Calculated properties

PBE predicts that Sr$_3$Ru$_2$O$_5$Br$_2$ (I4/mmm) (-3% biaxial strain in the (001) plane) has a density of states within about 0.4 eV of the Fermi level of 0.568 states/eV per atom.
r2SCAN+rVV10 gives NiO (P4/nmm) a density of states within about 0.4 eV of the Fermi level of 0.654 states/eV per atom.
PBEsol gives Ti$_2$NbMoAl$_{12}$ (Pmmm) (-1.5% biaxial strain in the (100) plane) a density of states within about 0.4 eV of the Fermi level of 0.315 states/eV per atom, an energy relative to the unstrained cell of 5.898 meV/atom and a mean in-plane stress, positive in tension of -4.013 GPa.
r²SCAN predicts that MnPd$_2$ (Pnma) (+2% biaxial strain in the (001) plane) has a density of states within about 0.4 eV of the Fermi level of 0.356 states/eV per atom and a largest spin moment on one atom of 4.105 μB. In experiments on unstrained MnPd2 (orthorhombic, Pnma), the ordered moment is 4 μB (powder, for Mn, sample with 32 at% Mn, neutron diffraction).
r²SCAN predicts that Ag$_3$CuIn$_8$ (C222) (-1.5% biaxial strain in the (001) plane) (remark: doubtful) has a density of states within about 0.4 eV of the Fermi level of 0.292 states/eV per atom and an energy relative to the unstrained cell of 5.153 meV/atom.
PBE predicts that TiZn$_2$ (P6$_3$/mmc) (on the lattice of TiMn2) has a density of states within about 0.4 eV of the Fermi level of 0.642 states/eV per atom, a spin polarisation near the Fermi level of -17.21 % and a largest spin moment on one atom of 0.800 μB.
PBE predicts that Ta$_2$NbP$_3$ (P$\bar{6}$2c) has a density of states within about 0.4 eV of the Fermi level of 0.373 states/eV per atom.
PBEsol gives RhBi2 (P21/c) (+3% biaxial strain in the (001) plane) a density of states within about 0.4 eV of the Fermi level of 0.407 states/eV per atom, an energy relative to the unstrained cell of 23.35 meV/atom and a mean in-plane stress, positive in tension of 4.917 GPa.